Calculated properties

Task: estimate the GGA-PBEsol result for ordered Cs1.5Na0.5S (P-4m2) (remark: without LO-TO splitting).
Answer: ω_max(Γ) 179 cm-1